With r2SCAN, we obtain for As on N's site next to Mn on Ga's site in wurtzite GaN in P63mc (in its lowest form at each charge) (remark: not checked against measurements) a lowest eigenvalue of the elastic dipole tensor in charge state +1, with the Fermi level at the VBM (positive for lattice expansion) of 12.3 eV, a middle eigenvalue of the elastic dipole tensor, charge state +1, E_F at the valence band maximum (positive for lattice expansion) of 18.8 eV and an elastic dipole tensor, max. principal value (q = +1, E_F at VBM, > 0 for expansion) of 25.6 eV.

Calculations on the band of the bend of OH bonded to In and Zr (the 2nd highest in wavenumber of 3 such; one mode per cell) at the reacting site after the step O-ZrCl3* + H2O → O-ZrCl2(OH)* + HCl (earlier: ZrCl4 binds at O-H and loses Cl as HCl) on amorphous InGaZnO4 with 6.9 OH per nm² (1.2 nm² cell) with PBEsol (remark: such values missed their lab check in r2SCAN+rVV10; one small patch, and a learned potential made the glass; other bonds also changed, which the equation doesn't show; the product may have lower forms) yield a harmonic frequency of 950 cm⁻¹.